Compound; Symmetry; Case; Theory; Electron affinity [eV]; observed
MgV2O4(110) surface; I41/a; a half-occupied layer of Mg termination above V2O4, pattern: 2 of 2 that end so, from the bulk band edges; r2SCAN+U; 2.8; -
Ba12FeSi3S20; Pm; (012) surface, ending in Ba over Ba and S, from the bulk band edges; r2SCAN+rVV10; 3.9; -
SrGaGeH(01-11) surface; P3m1; H termination above Ge, from the bulk band edges; DFT-HSE06; 3.2; -
manganese(II) arsenate (Mn3(AsO4)2); P21/c; (10-4) facet, a half-occupied layer of O termination above a half-occupied layer of O and O, from the bulk band edges; r2SCAN+U; 4.6; -
calcium dialuminate (CaAl4O7); C2/c; (110) facet, O termination above Al, from the bulk band edges; DFT-HSE06; 1.4; -
BaYCuS3(011) surface; Cmcm; Cu termination above S, from the bulk band edges; DFT-r2SCAN; 3.9; -
Zn(TFSI)2 (ZnC4N2S4O8F12); P21/c; (10-1) facet, F (out of OF) termination above F (out of NF), C, F, O, SF, O, N (out of NF), CF, O (out of OF), F, O, S, Zn, S, O, F, OF, CF, NF, C, O, F, SF, O, O, SF, F, O, C, NF, CF, OF and F, from the bulk band edges; r2SCAN+rVV10; 1.8; -
BaLa2MnS5(101) surface; I4/mcm; La termination above S, from the bulk band edges; DFT-r2SCAN; 2.5; -
Mg6Se5S(10-1) surface; C2/m; Mg6Se5S termination above Mg6Se5S, from the bulk band edges; DFT-r2SCAN; 2.7; -
Ca3SnS4(001) surface; P4/mmm; a half-occupied layer of SnS termination above CaS, from the bulk band edges; DFT-HSE06; 3.6; -
rubidium auride (RbAu); Pm-3m; (211) facet, RbAu termination above RbAu, from the bulk band edges; DFT-HSE06; 2.6; -
CaF2; Fm-3m; (110) surface, ending in half a plane of CaF2 over CaF2, from the bulk band edges; DFT-HSE06; -0.6; -
YMgCuP2(10-12) surface; P3m1; P termination above YCu, from the bulk band edges; DFT-HSE06; 3.6; -
In3SbS6(100) surface; P21/m; In termination above 2 S, from the bulk band edges; DFT-HSE06; 5.0; -
MgZn3Te4(001) surface; I-42m; a half-occupied layer of Zn termination above 2 Te, from the bulk band edges; r2SCAN+rVV10; 3.4; -
tellurium (Te); R-3; (11-20) facet, Te termination above Te and Te, from the bulk band edges; r2SCAN+rVV10; 4.4; Te (P3121): electron affinity 4.6 eV